Simulation summary

| Compound | Space group | Case | Theory | Result |
|---|---|---|---|---|
| Ti₂NbSb | - | (110)-cut slab, about 10 Å thick (on the ordered crystal's own axes) | WC | N(E) within ~0.2 eV of EF 0.965 states/eV per atom |
| SrAl2H2 | - | (11-20) film, about 14 Å thick | v2-sregTM | N(E) within ~0.2 eV of EF 0.278 states/eV per atom |
| CuZnOS | P3m1 | - | PBEsol+U | N(E) within ~0.2 eV of EF 0.381 states/eV per atom; Fermi-surface average of vF 4.025 10⁵ m/s |
| Sn | Pa-3 | (110)-oriented surface, 8.5 Å film | BEEF-vdW | N(E) within ~0.2 eV of EF 0.533 states/eV per atom |
| Zr₃CoBi | P2₁/m | (010)-oriented surface, 7.9 Å film | DFT (r2SCAN) | N(E) within ~0.2 eV of EF 0.884 states/eV per atom |
| BaIr2BAs | I4mm | (100) surface, 7.9 Å film | hybrid DFT (HSE06) | N(E) within ~0.2 eV of EF 0.339 states/eV per atom |
| In2SbTe | P4/mmm | (110) surface, 6.1 Å film | DFT (PBEsol) | N(E) within ~0.2 eV of EF 0.359 states/eV per atom |
| CuZrP₂ | P4/nmm | - | DFT (r2SCAN) | N(E) within ~0.2 eV of EF 0.312 states/eV per atom |